DFT results

| crystal | symmetry | functional | result |
|---|---|---|---|
| BaMg4Ge2Si | P4/mmm | r2SCAN | interband ε2 (3 eV) 25; interband ε2 (5 eV) 6.5 |
| Y-Pd compound Y₂Pd₃ | No. 71 | r2SCAN | interband ε2 (0.5 eV) 51; interband ε2 (0.75 eV) 30; interband ε2 (1 eV) 19; interband ε2 (1.25 eV) 21; interband ε2 (1.5 eV) 18; interband ε2 (2 eV) 12 |
| La4P3Te | P63/mmc | r2SCAN+rVV10 | interband ε2 (3 eV) 7.4; interband ε2 (5 eV) 7.3 |
| Sc-Rh-Sn compound ScRh₂Sn | No. 123 | r2SCAN | interband ε2 (0.5 eV) 45; interband ε2 (0.75 eV) 25; interband ε2 (1 eV) 14; interband ε2 (1.25 eV) 14; interband ε2 (1.5 eV) 19; interband ε2 (2 eV) 16 |
| CuGe₂SiP₄ | No. 121 | r2SCAN | interband ε2 (3 eV) 14; interband ε2 (5 eV) 13 |
| NbRh₅Ge (niobium rhodium germanide) | No. 123 | r2SCAN | interband ε2 (3 eV) 29; interband ε2 (5 eV) 8.5 |
| Mg-Zr-Pt-Bi compound MgZrPt₂Bi₂ | No. 122 | r2SCAN | interband ε2 (3 eV) 17; interband ε2 (5 eV) 10 |
| Ti-Rh-Pt-Al compound Ti₂RhPtAl₂ | No. 187 | r2SCAN | interband ε2 (3 eV) 11; interband ε2 (5 eV) 8.3 |